Computed values

Within DFT-HSE06, Al<sub>2</sub>Sr<sub>3</sub>As<sub>3</sub>P (space group C2) (remark: without LO-TO splitting) is found to have a highest Γ-point phonon frequency of 393 cm^-1.
AgCNS (space group Pnnm) (+1.5% (001) biaxial strain, out-of-plane dimension fixed) was studied in MACE-MPA-0 (machine-learned potential), where its strain energy per atom equals 1.267 meV per atom and its mean in-plane stress (negative in compression) equals 0.551 GPa.